crystal	space group	system	functional	result
BaSiO3	P212121	Fe on Si's site	the study of a defect (r2SCAN, against HSE06's band edges)	defect formation energy (DFE) with E<sub>F</sub> at the center of the band gap, under defect-favoring growth conditions 0.71 eV
naldrettite (Pd<sub>2</sub>Sb)	-	-	GGA-PBEsol	magnetic moment 0.0 μ_B/atom